A Ga atom (bonded to 4 O at 1.77 to 1.89 Å) in amorphous InGaZnO4 of low density (5.53 g/cm³) (defect-free, quenched sample 3) was studied in LAK on r²SCAN geometries (remark: such values missed their lab check; a learned potential made the glass), where its C_Q(⁷¹Ga) equals -22.4 MHz.